r2SCAN+rVV10 predicts that an F atom (bonded to Nb; accepting an H bond from O; one of 4 alike) of intact adsorbed NbF5 on (101) face of alpha-cristobalite SiO2 carrying 4.9 hydroxyls per square nanometre as single silanols (at a coverage of 0.61/nm²) has an internuclear distance of the fluorine-niobium bond of 1.90 Å, a H-to-acceptor distance in the hydrogen bond received from oxygen of 1.95 Å and a vertical offset Δz from the highest non-H atom of the pre-adsorption surface of 1.2 Å. r2SCAN+rVV10 predicts that an F atom (bonded to Nb; accepting an H bond from O; one of 5 alike) of intact adsorbed NbF5 on hydroxylated α-Al2O3(0001) surface with 15.3 bridging OH groups per nm² (at a coverage of 0.73/nm²) (remark: a bond of the surface opens) has an internuclear distance of the fluorine-niobium bond of 1.89 Å, a H-to-acceptor distance in the hydrogen bond received from oxygen of 1.88 Å and a vertical offset Δz from the highest non-H atom of the pre-adsorption surface of 2.5 Å.